DFT results

non-crystalline Ga-Zn oxide of metal composition Ga:Zn = 5:1, Ga atom (bonded to 4 O; 3.62 Å from the defect) at interstitial H (charge -1; as H on metal; nearest metals Ga at 1.6 Å, Ga at 2.7 Å, Ga at 3.2 Å, Ga at 3.2 Å and Zn at 3.4 Å)
functional: LAK on r²SCAN geometries
remark: such values missed their lab check; a learned potential made the glass; usually not the lowest form at this charge; includes a lasting rearrangement of the glass
⁷¹Ga quadrupole coupling constant (C_Q): 18.9 MHz

α-cristobalite SiO2(101) surface with 4.9 NH2 groups per nm², etch step (*O)2SiF2 + HF(g) + HF(g) → (*O)SiF3 + *OH + HF(g) (HF breaking the Si-O back bond, with a second HF as the proton's relay; once the site has reacted with 1 HF), 1.63 nm² cell
functional: r²SCAN+rVV10
remark: not checked against measurements; a better way to the gas may need less; the surface is metastable, as it has a lower form
energy required to desorb the volatile reaction product: 0.55 eV